Computed values

Q: What does PBE0@PBE give for N$_{2}$SiZn [No. 160] (+0.8% biaxial strain parallel to (0001))?
A: The calculated direct band gap is 2.636 eV.

Task: estimate the HSE06@PBE result for C$_{3}$Si [No. 156] (shear strain of +1.2% between the [0001] and [1$\bar{1}$00] directions).
Answer: calculated direct band gap 4.663 eV

Task: estimate the PBE result for CuMnN$_{2}$Rb [No. 115] (under an applied pressure of 1.5 GPa).
Answer: density of states within about 0.2 eV of the Fermi energy 0.402 states/eV per atom, spin polarization around the Fermi energy 85.26 % and maximum site-projected spin moment 2.622 μ_B

Q: What does r2SCAN give for CN$_{2}$SSr$_{6}$ [No. 123] (remark: without LO-TO splitting)?
A: The highest phonon wavenumber at q = 0 (without LO–TO splitting) is 476 cm-1.